Computed values

Calculations on Ba2BiNpO6 (space group C2/m) with r²SCAN yield a density of 7.96 g/cm³, an energy above competing phases of 28 meV/atom and a cohesive energy of 5.57 eV/atom. With r²SCAN, we obtain for AsP (space group P213) a density of 4.03 g/cm³ and a cohesive energy of 3.04 eV/atom. Calculations on Li3F5 (space group P42/m) with GGA-PBE yield a density of 2.28 g/cm³, an energy above competing phases of 39 meV/atom and a cohesive energy of 3.50 eV/atom. Calculations on TaZn (space group Fd-3m) with r²SCAN yield a density of 13.10 g/cm³, an energy above competing phases of 112 meV/atom, a cohesive energy of 4.75 eV/atom and a states at Fermi level of 0.46 per eV per atom. With r²SCAN+rVV10, we obtain for Rb2MnTaS4 (space group P4222) a density of 4.10 g/cm³, an energy above competing phases of 134 meV/atom and a cohesive energy of 4.49 eV/atom. With r²SCAN, we obtain for BeAl2O4 (space group Fd-3m) a density of 3.71 g/cm³, an energy above competing phases of 54 meV/atom and a cohesive energy of 6.37 eV/atom. In the lab, BeAl2O4 (chrysoberyl, orthorhombic, Pnma) shows a density of 3.6997 g/cm³ (X-ray). With r²SCAN+rVV10, we obtain for NiVTe2 (space group Pmna) a density of 6.92 g/cm³, an energy above competing phases of 13 meV/atom, a cohesive energy of 4.12 eV/atom and a states at Fermi level of 0.20 per eV per atom. Calculations on Ni3P4S2 (space group P21/c) with r²SCAN yield a density of 4.27 g/cm³, an energy above competing phases of 14 meV/atom and a cohesive energy of 4.15 eV/atom.